DFT results

GaAlN2 (space group #33) | AMSET (on r²SCAN's bands) | μe in the photodiode: 842.8 cm² V⁻¹ s⁻¹ | hole drift mobility in the photodiode: 56.3 cm² V⁻¹ s⁻¹